Computed values

According to DFT (PBEsol), a neutral O vacancy (V_{O}) (next to 2 Ir and 1 Ru) in ruthenium iridium oxide (RuIr3O8) in R-3, #148 (24-site supercell, all Δμ = 0 relative to the elemental phases) has a formation energy of 3.85 eV.
According to DFT-LDA, Ga8Te3Se5 in Cm (remark: doubtful: it includes the strain energy of another functional's geometry) has a ΔHf of -0.45 eV atom⁻¹.
At the hybrid DFT (HSE06) level, Fe3Nb3SO11 in P1, #1 (widely separated impurity pair) (remark: not the ground state) shows a theoretical max. energy gap near EF of 1.687 eV, a theoretical energy separation between the highest filled and lowest empty states of 1.687 eV and a maximum local spin moment of 4.141 μB.
At the DFT (r2SCAN) level, a neutral Pd vacancy in Ca3Pd2 in P4/mbm (30-atom cell) shows a mean radial displacement of the defect's first coordination shell (positive outward) of 0.063 angstrom and a largest host-atom relaxation distance of 0.117 angstrom.